DFT results

* CH$_{3}$CHCH(a) → CH$_{3}$CCH(a) + H(a) on the Al-terminated (10-11) face of Ni$_{2}$Al$_{3}$: rev-vdW-DF2 (remark: this method missed its lab check) forward barrier E$_{a}$,fwd, referenced to the adsorbed reactant 0.51 eV
* reaction Si2H6* → 2 SiH3* on Ni-terminated δ-Ni2Si(100) (axes b < a < c) precovered with 13.4 Si per nm², 1.05 nm² surface supercell: rev-vdW-DF2 (remark: this method missed its lab check on clean surfaces' barriers) forward barrier E$_{a}$,fwd, referenced to the adsorbed reactant 1.26 eV, E$_{TS}$ relative to the gas-phase reactant 0.81 eV
* elementary step SiHCl$_{3}$* → SiHCl$_{2}$* + Cl* on the Co/Si-terminated CoSi(100) surface precovered by 3.2 Me-amd nm⁻², 1.56 nm² cell, Me-amd: N,N'-dimethylacetamidinate: optB88-vdW//rev-vdW-DF2 (remark: the same calculation in rev-vdW-DF2 missed its lab check on clean surfaces' barriers; the layer has a lower arrangement that the search missed; the barrier may be too low, as DFT didn't follow the whole path) forward barrier E$_{a}$,fwd, referenced to the adsorbed reactant 0.54 eV, E$_{TS}$ relative to the gas-phase reactant -0.19 eV
* TaF$_{5}$* dissociation into TaF$_{4}$* and F* on Si-terminated TaSi$_{2}$(10-12) with 13.8 preadsorbed H atoms per nm², 1.53 nm² surface supercell: rev-vdW-DF2 (remark: this method missed its lab check on clean surfaces' barriers; the layer rearranges into a higher form than its reference, and a lower one may exist) forward barrier E$_{a}$,fwd, referenced to the adsorbed reactant 0.87 eV, E$_{TS}$ relative to the gas-phase reactant 0.29 eV
* reaction AlH3(N(CH3)3)* → AlH3* + N(CH3)3* on Al/Ni-terminated NiAl(110) precovered with 3.0 (EtCp) per nm², 1.64 nm² surface supercell: r2SCAN+rVV10//rev-vdW-DF2 (remark: the same calculation in rev-vdW-DF2 missed its lab check on clean surfaces' barriers; the layer rearranges into a higher form than its reference, and a lower one may exist; only an estimate, as no saddle converged) forward barrier E$_{a}$,fwd, referenced to the adsorbed reactant 0.57 eV
* reaction Ir(C2H4)2(acac)* → Ir(C2H4)(acac)* + C2H4* on Ir(111) precovered with 2.5 acac per nm², 1.61 nm² cell, acac: acetylacetonate: r2SCAN+rVV10//rev-vdW-DF2 (remark: the same calculation in rev-vdW-DF2 missed its lab check on clean surfaces' barriers; the barrier may be far too high, as the path may not begin at the reactant's lowest pose) forward barrier E$_{a}$,fwd, referenced to the adsorbed reactant 1.27 eV, E$_{TS}$ relative to the gas-phase reactant 0.17 eV
* the reaction cyclo[CH2CH2CHCHCH2CHCHCH]* → cyclo[CH2CHCHCH2CHCHCHCH]* + H* on Rh(100): optB88-vdW//rev-vdW-DF2 (remark: the same calculation in rev-vdW-DF2 missed its lab check) forward barrier E$_{a}$,fwd, referenced to the adsorbed reactant 0.33 eV
* the reaction Cu(CF3C(O)CC(CF3)O)(cod)* → Cu(cod)* + CF3C(O)CC(CF3)O* on Al/Cu-terminated η2-CuAl(001) (axes b < c < a), cod: 1,5-cyclooctadiene: rev-vdW-DF2 (remark: this method missed its lab check) forward barrier E$_{a}$,fwd, referenced to the adsorbed reactant 0.23 eV
* elementary step SiH$_{2}$Br$_{2}$* → SiH$_{2}$Br* + Br* on the Si-terminated ZrSi$_{2}$(021) surface, axes c < a < b: rev-vdW-DF2 (remark: this method missed its lab check; the saddle is mainly another motion than the bond's breaking) forward barrier E$_{a}$,fwd, referenced to the adsorbed reactant 0.22 eV, E$_{TS}$ relative to the gas-phase reactant -0.33 eV
* reaction CH3C* → CH3* + C* on Al-terminated D023-ZrAl3(110): rev-vdW-DF2 (remark: this method missed its lab check) forward barrier E$_{a}$,fwd, referenced to the adsorbed reactant 1.36 eV
* chd* → cyclo[CH$_{2}$CHCHCHCHCH]* + H* over molybdenum (110) precovered with 5.3 iodine atoms per nm², 1.12 nm² cell, chd: 1,3-cyclohexadiene: rev-vdW-DF2 (remark: this method missed its lab check on clean surfaces' barriers; the layer rearranges into a higher form than its reference, and a lower one may exist) forward barrier E$_{a}$,fwd, referenced to the adsorbed reactant 0.15 eV, change in apparent activation energy relative to the clean surface, both measured from the gas phase 2.15 eV
* reaction SiCl4* → SiCl3* + Cl* on Si-terminated C54-TiSi2(111) precovered with 3.3 (Cp) per nm², 1.82 nm² surface supercell: optB88-vdW//rev-vdW-DF2 (remark: the same calculation in rev-vdW-DF2 missed its lab check on clean surfaces' barriers) forward barrier E$_{a}$,fwd, referenced to the adsorbed reactant 1.04 eV, E$_{TS}$ relative to the gas-phase reactant 0.50 eV
* reaction TiI* → Ti* + I* on Al-terminated γ-TiAl(110) precovered with 17.5 Al per nm², 1.37 nm² surface supercell: RPBE//rev-vdW-DF2 forward barrier E$_{a}$,fwd, referenced to the adsorbed reactant 1.05 eV, E$_{a}$,rev (from separately adsorbed products) 0.28 eV, change in apparent activation energy relative to the clean surface, both measured from the gas phase 0.31 eV
* H abstraction from adsorbed cyclopentadiene by the Pt(111) surface to form Cp(ads) and H(ads): optB88-vdW//rev-vdW-DF2 (remark: the same calculation in rev-vdW-DF2 missed its lab check) forward barrier E$_{a}$,fwd, referenced to the adsorbed reactant 0.84 eV, E$_{TS}$ relative to the gas-phase reactant -1.41 eV
* reaction SiH$_{3}$CH$_{3}$* → CH$_{3}$* + SiH$_{3}$* on Si-terminated CoSi$_{2}$(111) whose surface already holds 1.8 PF$_{3}$ per nm², 1.12 nm² surface supercell: r2SCAN+rVV10//rev-vdW-DF2 (remark: the same calculation in rev-vdW-DF2 missed its lab check on clean surfaces' barriers) forward barrier E$_{a}$,fwd, referenced to the adsorbed reactant 1.64 eV, E$_{a}$,rev (from separately adsorbed products) 2.48 eV, E$_{TS}$ relative to the gas-phase reactant 1.32 eV, change in apparent activation energy relative to the clean surface, both measured from the gas phase -0.06 eV
* elementary step cyclo-CH(O)CHCHCHCH* → (Cp)* + O* over Cu(111): rev-vdW-DF2 (remark: this method missed its lab check) forward barrier E$_{a}$,fwd, referenced to the adsorbed reactant 0.42 eV
* elementary step SiH$_{2}$Cl$_{2}$* → SiHCl$_{2}$* + H* on the Ni/Si-terminated NiSi(111) surface precovered by 1.9 Me-amd nm⁻², 1.54 nm² cell, Me-amd: N,N'-dimethylacetamidinate: rev-vdW-DF2 (remark: this method missed its lab check on clean surfaces' barriers; an adsorbed state may be short-lived; the barrier may be too high, as the path starts above the reactants' lowest state; the layer rearranges into a higher form than its reference, and a lower one may exist; the search may have missed a lower arrangement of the layer; the saddle is mainly another motion than the bond's breaking) forward barrier E$_{a}$,fwd, referenced to the adsorbed reactant 0.45 eV
* iodine transfer from adsorbed SiBrI$_{2}$ to the Si-terminated HfSi(210) surface (b < c < a setting) to form adsorbed SiBrI: r2SCAN+rVV10//rev-vdW-DF2 (remark: the same calculation in rev-vdW-DF2 missed its lab check) forward barrier E$_{a}$,fwd, referenced to the adsorbed reactant 0.07 eV
* elementary step SiH(CH$_{3}$)$_{3}$* → SiH(CH$_{3}$)$_{2}$* + CH$_{3}$* on Ru(0001) at an Cl precoverage of 5.9 nm⁻², 1.02 nm² surface supercell: rev-vdW-DF2 (remark: this method missed its lab check on clean surfaces' barriers; the barrier may be too high, as the path starts above the reactants' lowest state; only an estimate, as no saddle converged) forward barrier E$_{a}$,fwd, referenced to the adsorbed reactant 0.67 eV
* loss of one F atom from adsorbed SiH$_{2}$F$_{2}$ to the Si/Ti-terminated Ti$_{5}$Si$_{3}$(0001) surface, leaving SiH$_{2}$F* and F*: RPBE//rev-vdW-DF2 (remark: the program warned about an electronic state; the barrier may be too low, as DFT didn't follow the whole path) forward barrier E$_{a}$,fwd, referenced to the adsorbed reactant 0.27 eV, E$_{TS}$ relative to the gas-phase reactant -1.29 eV
* dissociation of adsorbed Ta(HI)NI$_{3}$ to adsorbed TaNI$_{3}$ and HI on N-terminated ε-TaN(10-11): RPBE//rev-vdW-DF2 (remark: only an estimate, as no saddle converged) forward barrier E$_{a}$,fwd, referenced to the adsorbed reactant 0.28 eV
* surface step P(CH$_{3}$)$_{2}$* → PCH$_{3}$* + CH$_{3}$* on aluminum/copper-terminated θ-CuAl$_{2}$(101): optB88-vdW//rev-vdW-DF2 (remark: the same calculation in rev-vdW-DF2 missed its lab check; the surface itself rearranges) forward barrier E$_{a}$,fwd, referenced to the adsorbed reactant 1.54 eV
* Al(C$_{2}$H$_{5}$)$_{3}$* → Al(C$_{2}$H$_{5}$)$_{2}$* + C$_{2}$H$_{5}$* step on a mixed Al/Ir-terminated IrAl(110) slab carrying 6.8 co-adsorbed Cl per nm², 1.02 nm² surface supercell: RPBE//rev-vdW-DF2 (remark: an adsorbed state may be short-lived; it may split as it lands; the saddle is mainly another motion than the bond's breaking; the reactant is unbound in this method, so this means little) forward barrier E$_{a}$,fwd, referenced to the adsorbed reactant 0.26 eV
* the reaction SiF2CH3* → SiFCH3* + F* on Si-terminated Mo5Si3(110): rev-vdW-DF2 (remark: this method missed its lab check) forward barrier E$_{a}$,fwd, referenced to the adsorbed reactant 0.48 eV
* AlCl3(ads) → AlCl2(ads) + Cl(ads) on Al-terminated RuAl(100), acac-precovered at 2.5 nm⁻², 1.61 nm² cell, acac: acetylacetonate: optB88-vdW//rev-vdW-DF2 (remark: the same calculation in rev-vdW-DF2 missed its lab check on clean surfaces' barriers; the saddle has no imaginary mode on a rigid slab) forward barrier E$_{a}$,fwd, referenced to the adsorbed reactant 0.79 eV
* the reaction Mo((CH3)3CN)2(N(CH3)2)2* → Mo((CH3)3CN)2(CH3NCH2)(N(CH3)2)* + H* on Si-terminated tetragonal MoSi2(112) precovered with 19.4 Mo per nm², 1.65 nm² cell: rev-vdW-DF2 (remark: this method missed its lab check on clean surfaces' barriers; an adsorbed state may be short-lived; only an estimate, as no saddle converged) forward barrier E$_{a}$,fwd, referenced to the adsorbed reactant 0.29 eV
* decomposition of adsorbed CH$_{3}$N(C)CHCNC to adsorbed CH$_{3}$N(C)CHC and adsorbed CN on the Co(0001) surface: r2SCAN+rVV10//rev-vdW-DF2 (remark: the same calculation in rev-vdW-DF2 missed its lab check) forward barrier E$_{a}$,fwd, referenced to the adsorbed reactant 0.49 eV
* TaF$_{5}$(ads) → TaF$_{4}$(ads) + F(ads) on Al-terminated Al$_{3}$Ta(110), C$_{2}$H$_{5}$-precovered at 2.9 nm⁻², 1.4 nm² surface supercell: optB88-vdW//rev-vdW-DF2 (remark: the same calculation in rev-vdW-DF2 missed its lab check on clean surfaces' barriers) forward barrier E$_{a}$,fwd, referenced to the adsorbed reactant 0.07 eV, E$_{a}$,rev (from separately adsorbed products) 0.17 eV, E$_{TS}$ relative to the gas-phase reactant -2.20 eV, change in apparent activation energy relative to the clean surface, both measured from the gas phase 0.02 eV
* the reaction SiIN(C(CH3)(NCH3))(CH3)* → SiN(C(CH3)(NCH3))(CH3)* + I* on Sc/Si-terminated ScSi(010) (axes c < a < b): optB88-vdW//rev-vdW-DF2 (remark: the same calculation in rev-vdW-DF2 missed its lab check) forward barrier E$_{a}$,fwd, referenced to the adsorbed reactant 0.00 eV
* rearrangement cyclo[C(CH$_{3}$)(NCH$_{3}$)N(CH$_{3}$)Si]* → SiN(C(CH$_{3}$)(NCH$_{3}$))(CH$_{3}$)* on Ni (111): rev-vdW-DF2 (remark: this method missed its lab check; a bond is so stretched that an adsorbate may be little more than its pieces; the saddle has no imaginary mode on a rigid slab) forward barrier E$_{a}$,fwd, referenced to the adsorbed reactant 0.00 eV
* the reaction MoO2Cl2* → MoO2Cl* + Cl* on Si-terminated Mo3Si(110) precovered with 7.4 CH3 per nm², 1.35 nm² cell: rev-vdW-DF2 (remark: this method missed its lab check on clean surfaces' barriers; the surface itself rearranges; the layer rearranges into a higher form than its reference, and a lower one may exist; the layer has a lower arrangement that the search missed; the saddle has no imaginary mode on a rigid slab) forward barrier E$_{a}$,fwd, referenced to the adsorbed reactant 0.78 eV
* reaction CO* → C* + O* on Ru/Si-terminated CsCl-type RuSi(110) precovered with 6.2 CO per nm², 0.97 nm² surface supercell: rev-vdW-DF2 (remark: this method missed its lab check on clean surfaces' barriers; the surface itself rearranges) forward barrier E$_{a}$,fwd, referenced to the adsorbed reactant 2.35 eV, E$_{a}$,rev (from separately adsorbed products) 1.90 eV, E$_{TS}$ relative to the gas-phase reactant 0.97 eV, change in apparent activation energy relative to the clean surface, both measured from the gas phase -0.09 eV